First-principles data

Q: What does LDA give for Hf₄AgSnN₂ in P6̄m2?
A: The density of states within about 0.2 eV of the Fermi energy is 0.412 states/eV per atom.

Task: estimate the PBEsol result for GaAl₃N₃P in Amm2 (-1% uniaxial strain parallel to [010]).
Answer: average volume per atom 13 Å^3/atom

Task: estimate the r2SCAN result for LaCr2Si2C in P4/mmm (+1% uniaxial strain along [001]) (remark: without LO-TO splitting).
Answer: highest optical phonon frequency at Γ 507 cm-1

Q: What does LDA give for ordered Sn₀.₅Ge₀.₂₅Si₀.₂₅ in Cm (remark: doubtful)?
A: The Fermi-surface average of vF is 8.586 10⁵ m/s.

Q: What does LDA give for Rb₂PdH₆ in Fm3̄m (-0.8% uniaxial strain parallel to [110])?
A: The average volume per atom is 16 Å^3/atom.

Task: estimate the PET-MAD-S 1.6 (machine-learned potential) result for CaGaAlS4 in Cmcm.
Answer: average volume per atom 23 Å^3/atom

Q: What does PBEsol give for Ta₂MoSi₆ in C222?
A: The B0 is 203 GPa.

Q: What does r2SCAN give for Pb₄Sn₂S₃Se₃ in C2/m (remark: doubtful: the gap is so narrow that the bands may be inverted)?
A: The effective mass of electrons is 0.12 m_e.